{"formula": "the reaction BBB* → B2* + B* on Al-terminated RuAl(100)", "xc": "harmonic transition-state theory on RPBE//rev-vdW-DF2", "remark": "the saddle has no imaginary mode on a rigid slab", "base-10 logarithm of the forward reaction rate constant in s⁻¹ at 200 °C": -8.0, "base-10 logarithm of the forward reaction rate constant in s⁻¹ at 300 °C": -4.3, "base-10 logarithm of the forward reaction rate constant in s⁻¹ at 400 °C": -1.8, "log₁₀(k_−1/s⁻¹), reverse step, per site with θ = 1 for each reacting adsorbate, T = 300 °C": 11.5}
{"formula": "decomposition of the BH adsorbate to B and H adatoms on molybdenum (110)", "xc": "harmonic transition-state theory on r2SCAN+rVV10//rev-vdW-DF2", "remark": "the same calculation in rev-vdW-DF2 missed its lab check on barriers", "base-10 logarithm of the forward reaction rate constant in s⁻¹ at 200 °C": 9.3, "base-10 logarithm of the forward reaction rate constant in s⁻¹ at 300 °C": 9.9, "base-10 logarithm of the forward reaction rate constant in s⁻¹ at 400 °C": 10.3, "log₁₀(k_−1/s⁻¹), reverse step, per site with θ = 1 for each reacting adsorbate, T = 300 °C": 9.2}
{"formula": "SiH(CH3)2(ads) → SiHCH3(ads) + CH3(ads) on W(110)", "xc": "harmonic transition-state theory on r2SCAN+rVV10//rev-vdW-DF2", "remark": "the same calculation in rev-vdW-DF2 missed its lab check on barriers", "base-10 logarithm of the forward reaction rate constant in s⁻¹ at 200 °C": 10.0, "base-10 logarithm of the forward reaction rate constant in s⁻¹ at 300 °C": 10.5, "base-10 logarithm of the forward reaction rate constant in s⁻¹ at 400 °C": 10.9, "log₁₀(k_−1/s⁻¹), reverse step, per site with θ = 1 for each reacting adsorbate, T = 300 °C": 1.4}
{"formula": "the reaction IrCl(CO)2* → IrCl(CO)* + CO* on Al/Ir-terminated IrAl(110)", "xc": "harmonic transition-state theory on rev-vdW-DF2", "remark": "this method missed its lab check on barriers; the barrier may be too low, as DFT didn't follow the whole path", "base-10 logarithm of the forward reaction rate constant in s⁻¹ at 200 °C": 11.2, "base-10 logarithm of the forward reaction rate constant in s⁻¹ at 300 °C": 11.5, "base-10 logarithm of the forward reaction rate constant in s⁻¹ at 400 °C": 11.6, "log₁₀(k_−1/s⁻¹), reverse step, per site with θ = 1 for each reacting adsorbate, T = 300 °C": 5.1}